First-principles data

compound, symmetry, method, mean Bader charge (Pb) [e], mean Bader charge (Th) [e], mean Bader charge (I) [e]
PbThI6, P-31c, r²SCAN+rVV10, 1.04, 2.24, -0.55